DFT results

According to DFT-PBEsol, the Nb2VCN2(001) surface (I4/mmm, no. 139) (thickness t = 20.0 Å) has an average DOS within approximately ±0.2 eV of the Fermi level of 0.547 states/eV per atom.
According to DFT (LDA), W2Si3Ge (Amm2, no. 38) has an average DOS within approximately ±0.2 eV of the Fermi level of 0.110 states/eV per atom.
According to DFT-PBE, the CdNiO2(11-20) surface (P3m1, no. 156) (thickness t = 8.1 Å) has an average DOS within approximately ±0.2 eV of the Fermi level of 0.468 states/eV per atom, an electron spin polarization in an energy window around E_F of -88.31 % and a largest atomic spin magnetic moment of 1.576 μB.
According to r2SCAN+rVV10, the CuAu-type NaBi(110) surface (thickness t = 12.0 Å) has an average DOS within approximately ±0.2 eV of the Fermi level of 0.506 states/eV per atom.
At the DFT-PBEsol level, the WMo5(100) surface (P2/m, no. 10) (thickness t = 10.8 Å) shows an average DOS within approximately ±0.2 eV of the Fermi level of 0.616 states/eV per atom.
At the DFT-PBE level, the WMoSi4(100) surface (C2/m, no. 12) (thickness t = 15.6 Å) shows an average DOS within approximately ±0.2 eV of the Fermi level of 0.277 states/eV per atom.
According to DFT (LDA), a freestanding sheet of CoPI (Pca21, no. 29) (1-layer-thick film) has an average DOS within approximately ±0.2 eV of the Fermi level of 0.587 states/eV per atom.
At the DFT-PBE level, NdRh2Si2 (I4/mmm, no. 139) shows an average DOS within approximately ±0.2 eV of the Fermi level of 0.471 states/eV per atom.
At the DFT-PBEsol level, a (001) film of SnSb (about 9 Å thick) shows an average DOS within approximately ±0.2 eV of the Fermi level of 0.590 states/eV per atom.
At the DFT-PBEsol level, the (110) surface of ZrTi2N2O (I4mm) (6.6 Å film) shows an average DOS within approximately ±0.2 eV of the Fermi level of 0.446 states/eV per atom.
According to RPBE, the AuIn4(001) surface (Ccce, no. 68) (thickness t = 12.8 Å) has an average DOS within approximately ±0.2 eV of the Fermi level of 0.454 states/eV per atom.
According to DFT-PBE, the (110) surface of B2 NiAl (Pm-3m) (12.3 Å film) has an average DOS within approximately ±0.2 eV of the Fermi level of 0.490 states/eV per atom.
According to DFT-PBEsol, InGaSbAs (P3m1) has an average DOS within approximately ±0.2 eV of the Fermi level of 0.107 states/eV per atom.
According to RPBE, the In2Al5(100) surface (C2/m, no. 12) (thickness t = 8.9 Å) (remark: doubtful) has an average DOS within approximately ±0.2 eV of the Fermi level of 0.449 states/eV per atom.
According to DFT-PBEsol, a (101) film of NiFe (about 8 Å thick, with Pt for the outermost Fe) has an average DOS within approximately ±0.2 eV of the Fermi level of 0.942 states/eV per atom, an electron spin polarization in an energy window around E_F of -54.33 % and a largest atomic spin magnetic moment of 2.876 μB.
At the DFT-PBEsol level, the CaMnBi2(100) surface (P4/nmm, no. 129) (thickness t = 9.0 Å) (remark: not the ground state) shows an average DOS within approximately ±0.2 eV of the Fermi level of 0.656 states/eV per atom, an electron spin polarization in an energy window around E_F of 23.67 % and a largest atomic spin magnetic moment of 3.169 μB.
According to DFT-PBE, the CoCu2(11-20) surface (P-3m1, no. 164) (thickness t = 5.0 Å) has an average DOS within approximately ±0.2 eV of the Fermi level of 0.772 states/eV per atom, an electron spin polarization in an energy window around E_F of -51.65 % and a largest atomic spin magnetic moment of 1.820 μB.
According to DFT-PBE, the bct Sn(110) surface (I4/mmm, no. 139) (thickness t = 15.1 Å) has an average DOS within approximately ±0.2 eV of the Fermi level of 0.524 states/eV per atom.
At the DFT-r2SCAN level, Li3In (I4/mmm) shows an average DOS within approximately ±0.2 eV of the Fermi level of 0.361 states/eV per atom and a ⟨v_F⟩ of 8.322 10⁵ m/s.
According to DFT-PBE, Cu (Fm-3m, no. 225) has an average DOS within approximately ±0.2 eV of the Fermi level of 0.306 states/eV per atom and a ⟨v_F⟩ of 10.86 10⁵ m/s.
According to WC, the hexagonal close-packed Pb(0001) surface (thickness t = 8.8 Å) has an average DOS within approximately ±0.2 eV of the Fermi level of 0.933 states/eV per atom.
According to DFT-PBE, the TaWN2(11-20) surface (P-6m2, no. 187) (thickness t = 5.8 Å) has an average DOS within approximately ±0.2 eV of the Fermi level of 0.580 states/eV per atom.
According to DFT (LDA), the Pd3Zn(0001) surface (P63/mmc, no. 194) (thickness t = 9.0 Å) has an average DOS within approximately ±0.2 eV of the Fermi level of 1.087 states/eV per atom.
According to DFT-PBEsol, TiMo (Cmmm) has an average DOS within approximately ±0.2 eV of the Fermi level of 1.209 states/eV per atom and a ⟨v_F⟩ of 4.423 10⁵ m/s.
According to DFT-r2SCAN, a freestanding sheet of 4H-NbSe2 (thickness of 2 layers) has an average DOS within approximately ±0.2 eV of the Fermi level of 0.841 states/eV per atom.
At the rev-vdW-DF2 level, PdTaNbS6 (Cm, no. 8) shows an average DOS within approximately ±0.2 eV of the Fermi level of 0.163 states/eV per atom.
At the LDA+SOC level, a (001) slab of ScSe (around 8 Å in thickness) shows an average DOS within approximately ±0.2 eV of the Fermi level of 0.547 states/eV per atom.
According to DFT (LDA), the GaPb2Sn2(100) surface (P2/c, no. 13) (thickness t = 12.2 Å) has an average DOS within approximately ±0.2 eV of the Fermi level of 0.416 states/eV per atom.
At the DFT (LDA) level, AgFeAs (P4/nmm, no. 129) (remark: doubtful) shows an average DOS within approximately ±0.2 eV of the Fermi level of 0.421 states/eV per atom.
At the DFT (LDA) level, beta-tin Si (I41/amd) shows an average DOS within approximately ±0.2 eV of the Fermi level of 0.353 states/eV per atom and a ⟨v_F⟩ of 12.61 10⁵ m/s.
According to DFT-r2SCAN, the C54 TiGe2(001) surface (Fddd, no. 70) (thickness t = 11.0 Å) has an average DOS within approximately ±0.2 eV of the Fermi level of 0.688 states/eV per atom.
At the DFT-PBE level, the B1 InN(110) surface (thickness t = 8.2 Å) shows an average DOS within approximately ±0.2 eV of the Fermi level of 0.286 states/eV per atom.